Simulation summary

When an ordered monolayer of the alcohol C18H38O (R-OH → RO* + H*, R = octadecyl, H* on a surface anion) on bare (10-10)-oriented GaN surface is calculated with rev-vdW-DF2 (remark: not checked against measurements; a small difference, which magnifies errors), the differential reaction energy per molecule from 2.43 to 3.04 molecules/nm² (negative = favorable) is -4.2 eV and the differential reaction energy per molecule from 3.04 to 4.06 molecules/nm² (negative = favorable) is -4.1 eV.

When an ordered monolayer of the thiol C10H5F17S (R-SH → RS* + H*, R = 1H,1H,2H,2H-perfluorodecyl, H* on a surface anion) on bare rutile TiO2(110) is calculated with r2SCAN+rVV10 on rev-vdW-DF2 geometries (remark: not checked against measurements; sensitive to the slab's thickness; a small difference, which magnifies errors), the differential reaction energy per molecule from 2.09 to 2.61 molecules/nm² (negative = favorable) is -1.2 eV.